DFT results

| Formula | Space group | Method | Optical dielectric constant (real part, 633 nm) | ε_2 at 633 nm |
|---|---|---|---|---|
| MnNi2ZnN | P4/mmm | r2SCAN meta-GGA | 1.9 | 14 |